According to DD-PBE0 on HSE06 geometries, S on Si's site next to interstitial H in diamond cubic Si (space group Fd-3m) (charge 0, spin 1/2, about C3v symmetry) (remark: the cell is far too small for this state) has an integrated spin density summed over all H sites of 0.00 electrons, an integrated spin density summed over all S sites of 0.04 electrons and an integrated spin density summed over all Si sites of 0.95 electrons.
At the PBEsol level, an individual germanium atom on a bare (0001)-oriented alpha-Al2O3 substrate (remark: not checked against measurements) shows an Ead, free-atom reference (negative for exothermic adsorption) of -2.148 eV.
At the LDA level, Lu-doped layered hexagonal GaN (33.3% of cation sites, layers held flat) (epitaxial constraint: wurtzite-phase (0001), biaxial strain -1%, single quasirandom configuration, Ga32Lu16N48) (remark: not checked against measurements) shows a lattice constant a of 3.294 Å and a c-axis lattice parameter of 5.067 Å.
According to harmonic transition-state theory on r2SCAN+rVV10//rev-vdW-DF2, NiCl2* → NiCl* + Cl* on I-precovered, Si-terminated NiSi2(111) (6.1 I/nm²) (supercell area of 1.15 nm²) (remark: the same calculation in rev-vdW-DF2 missed its lab check on clean surfaces' barriers; an adsorbed state may be short-lived; further bonds break past the saddle) has a 300 °C reverse rate constant per site at unit coverages, log10(k/s⁻¹) of 8.8.
According to r2SCAN+rVV10//rev-vdW-DF2, the elementary step AlH2(acac)(ads) → AlH2(ads) + acac(ads) on Ni2Al3(10-11) with Al termination (acac: acetylacetonate) (remark: the same calculation in rev-vdW-DF2 missed its lab check; a bond is so stretched that an adsorbate may be little more than its pieces; the saddle has no imaginary mode on a rigid slab; the barrier may be far too high, as the path may not begin at the reactant's lowest pose) has an activation barrier relative to the adsorbed reactant of 0.98 eV.
At the DD-PBE0 on HSE06 geometries level, a substitutional gallium impurity at the magnesium site neighboring an oxygen-site vacancy (GaMg–VO) in rock-salt MgO (charge 0, spin 1/2, about C4v symmetry, nucleus: O with 5 Mg at 2.03 to 2.11 Å and 1 Ga at 2.23 Å, 2.23 Å from the atom with the most spin, mean of 4 alike) shows a ¹⁷O isotropic hyperfine coupling constant of -55.2 MHz, an anisotropic ¹⁷O hyperfine coupling constant b (A∥ = a + 2b) of -6.65 MHz, a CQ(¹⁷O) of -0.38 MHz and an atomic spin population (Voronoi partitioning) of 0.041 electrons.
At the r²SCAN level, Fe at the coincidence interface between Ru(0001) and β-Si3N4(0001) (A = 1.58 nm² per solute, coincidence lattice of 25:3 surface meshes, azimuthal rotation 30°, Si3N4 strained by 2.6% and 2.6%) (remark: not checked against measurements; an idealized interface, with no sites tried inside the Si3N4; the fracture surfaces are metastable; includes a transfer of charge that parted faces wouldn't have) shows a free-surface segregation energy of a solute from a substitutional site in bulk Ru to the Si3N4 fracture surface (negative if bound) of -0.26 eV.
According to r²SCAN, polar orthorhombic (Pca21) HfO2 with Sc on 3.12% of the cation sites and V on 3.12% of the cation sites (stress-free, one quasi-random Hf30ScVO64 cell, uniform polarization reversal with oxygen crossing the cation planes, through Pbcm) (remark: not checked against measurements) has a polarization switching barrier of 173.1 meV per formula unit, a reaction energy of polarization switching, E_final − E_initial, without dopant rearrangement of -1.0 meV per formula unit and a ½ΔP on switching, c-axis component of 73.6 μC/cm2.
At the rev-vdW-DF2//r2SCAN+rVV10 level, the reaction Ga(C2H5)3(g) → Ga(C2H5)2* + C2H5* (dissociative adsorption) at two atoms of one trimer (bare As and bare As) on (111)B-oriented GaAs with a clean 2×2 surface (1.66 nm² supercell) (remark: not checked against measurements; other bonds change too) shows a reaction energy with the separated reactants as the zero of energy, to the product of -0.18 eV.
At the PBEsol ΔSCF on r2SCAN geometries level, a substitutional sulfur impurity at the oxygen site neighboring a substitutional titanium impurity at the hafnium site (SO–TiHf) in m-HfO2 (charge +2, on the O site with 3 Hf at 2.04 to 2.14 Å, atom: Ti with 6 O at 1.94 to 2.19 Å and 1 S at 2.33 Å, part of the defect) (remark: such values missed their lab check, which had only other elements; less sure, as charge may have moved towards the hole) shows a Ti 2p core-level binding energy shift relative to substitutional Ti on the Hf site in charge state 0 of -0.14 eV.
At the HSE06 on r2SCAN geometries level, an O atom (bonded to 3 Ga; 3.82 Å from the defect) at interstitial H (charge +1; as a hydroxyl; nearest metals Ga at 2.3 Å, In at 2.4 Å, Ga at 2.5 Å, In at 2.7 Å and Ga at 2.8 Å) in a-InGaO (In:Ga = 1:5) (remark: such values missed their lab check; a learned potential made the glass) shows a ¹⁷O quadrupole coupling C_Q (eQV_zz/h) of 5.79 MHz.
At the HSE06 on r2SCAN geometries level, an O atom (bonded to 1 In, 1 Ga and 2 Zn; 3.11 Å from the defect) at an O vacancy (charge 0; the missing O was bonded to 3 In and 1 Zn; nearest metals In at 2.0 Å, Zn at 2.4 Å, In at 2.5 Å, In at 2.5 Å and In at 3.0 Å) in amorphous mixed oxide of indium, gallium and zinc in the atomic proportions 1:3:6 (remark: such values missed their lab check; a learned potential made the glass; it may ionize in a larger cell) shows a ¹⁷O quadrupole coupling C_Q (eQV_zz/h) of -2.29 MHz.
According to r²SCAN, Pd solute in TaSi2 (space group P6222, No. 180) (rich limits from the elemental reference phases or the onset of spontaneous vacancy formation, neglecting secondary compound phases) (remark: this method missed its lab check) has a Q (V_Si mechanism, equilibrium, Ta-rich, from the most stable site) of 2.11 eV and an equilibrium activation energy for diffusion by the Si vacancy mechanism, relative to its most stable site (Si-rich limit) of 2.80 eV.
At the HSE06 ΔSCF on r2SCAN geometries level, an In atom (neighbours O at 2.04, 2.13, 2.24, 2.27 and 2.30 Å; H at 1.84 Å; nearest metal In at 3.18 Å; 1.84 Å from the defect) at interstitial H (charge -1; as H on metal; nearest metals In at 1.8 Å, In at 2.0 Å, Ga at 2.7 Å, In at 3.5 Å and In at 3.6 Å) in amorphous In-Ga oxide (In:Ga = 2:1) (remark: not checked against measurements; a learned potential made the glass; usually not the lowest form at this charge; includes a lasting rearrangement of the glass; without the cell's charged background, about 0.2 eV higher per unit of positive charge) shows a core-electron binding energy shift ΔCEBE of In 3d from the In mean in the defect-free film of -0.24 eV.
According to ωB97M-V//PBE0-D3(BJ), the gas-phase reaction ZnMe(OEt) → ZnMe(OH) + C2H4 (remark: not checked against measurements) has a ΔGr at 298 K and 1 bar of 2 kJ/mol and a ΔGr at 500 K and 1 bar of -31 kJ/mol.
According to LAK on r2SCAN geometries, an O atom (of a hydroxyl; neighbours Ga at 1.87 Å (which has 5 O), Ga at 1.94 Å (5 O); H at 0.994 Å; 0.99 Å from the defect) at interstitial H (charge +1; as a hydroxyl; nearest metals Ga at 2.4 Å, Ga at 2.4 Å, Ga at 2.6 Å, Zn at 2.7 Å and Zn at 3.1 Å) in a-GaZnO (Ga:Zn = 5:1) (remark: such values missed their lab check; a learned potential made the glass) has a ¹⁷O quadrupole coupling C_Q (eQV_zz/h) of 6.63 MHz and a quadrupolar asymmetry parameter ηQ of 0.51.